Simulation summary

- scandium aluminum nitride (ScAlN₂) (P4/mmm, tetragonal), under biaxial strain of +3.6% in the (001) plane: DFT-r2SCAN cell volume per atom 10.5 Å3/atom
- SnGeSSe (R3m, rhombohedral): DFT-r2SCAN cell volume per atom 24.6 Å3/atom
- RuCo2Ga3 (P4/mmm): PET-OMat-S (machine-learned potential) cell volume per atom 12.7 Å3/atom
- lead titanium tin oxide (PbTi₂SnO₆) (Amm2, orthorhombic): BLYP cell volume per atom 15.1 Å3/atom